Calculated properties

rutile TiO2, Tc-on-Ti substitution (TcTi), charge 0, spin 3/2, about D2h symmetry, nucleus: Ti with 6 O at 1.93 to 2.00 Å, 3.57 Å from the atom with the most spin, mean of 4 alike
functional: r²SCAN on HSE06 geometries
remark: hardly checked against measurements for such a metal; in a test radical the isotropic part was over 25% off the all-electron value
isotropic ⁴⁷Ti hyperfine coupling a: -0.39 MHz
axial ⁴⁷Ti hyperfine coupling b (A∥ = a + 2b): -0.19 MHz